Calculated properties

formula, symmetry, case, method, calculated band gap [eV]
tetragonal VF5, P4/n, under 1.5 GPa pressure, GW (G0W0 from PBEsol), 7.3
hexagonal Ti3Co2Ag3, P-62m, -, PBEsol, 0.0
trigonal HgAlSeI, P3m1, lattice parameters set to HgAlTeI values, DD-RSH-CAM, 2.2
cubic ZnHfF6, Fm-3m, -, LDA (VWN), 6.0